First-principles data

r2SCAN meta-GGA run on SnSi₂Ge₃ (Cm), P(Ge) (site 6 of 6), 1 out of 18 (remark: doubtful) finished: substitution energy E_sub = 0.56 eV
DFT (PBE) run on TiSn₃Se₈ (P3̄m1), Bi(Sn) (site 2 of 2), 1 out of 9 (remark: doubtful: it includes the strain energy of another functional's geometry) finished: substitution energy E_sub = 0.84 eV
PET-MAD-S 1.6 (machine-learned potential) run on Cu₃Se₂ (Cm), Li(Cu) (7-fold site), 1 out of 18 finished: substitution energy E_sub = -1.51 eV
DFT (PBEsol) run on Si2N2O (Cmc21), Al substituting for Si, 1 in 12 (remark: doubtful) finished: substitution energy E_sub = 1.85 eV
DFT (PBE) run on LaZnPO (P4/nmm), Al(Zn), -2.4% biaxial strain in the (001) plane (indexed on the ordered cell), 1 in 8 finished: substitution energy E_sub = 0.35 eV
DFT-LDA run on CdZn₅O₆ (P3m1), Y(Zn) (site 2 of 5), 1 out of 15 (remark: doubtful: it includes the strain energy of another functional's geometry) finished: substitution energy E_sub = -4.14 eV
r2SCAN meta-GGA run on TiSiO4 (P2), In substituting for Ti (site 2 of 2), 1 in 6 (remark: doubtful: it includes the strain energy of another functional's geometry) finished: substitution energy E_sub = 7.84 eV
r2SCAN+rVV10 run on Mo3ReS8 (Pmm2), Bi substituting for Mo (site 1 of 3), 1 in 6 finished: substitution energy E_sub = 6.04 eV